[rev-vdW-DF2//r2SCAN+rVV10] Si(111), with one H on each top Si atom, etch step (*Si)SiHF2 → *SiF + SiHF(g) (SiHF leaving), 1.15 nm² cell (remark: r2SCAN+rVV10 missed its lab check on barriers; the products lie above the transition state; the saddle covers only part of the step; the saddle may be that of another motion): forward activation energy = 2.25 eV, overall barrier including desorption (largest rise from any state to a later one) = 2.60 eV
[r2SCAN+rVV10] α-cristobalite SiO2(101) with 4.9 single silanols per nm², reaction O-H* + Si2Cl6 → O-Si(SiCl3)Cl2* + HCl (first ligand exchange; SiCl3 = trichlorosilyl), 1.63 nm² cell (remark: this method missed its lab check on barriers): activation barrier relative to the adsorbed state = 0.73 eV, transition-state energy relative to the separated reactants = 0.13 eV, reverse barrier from the adsorbed products = 0.89 eV, overall energy barrier including desorption (largest rise from any state to a later one) = 0.73 eV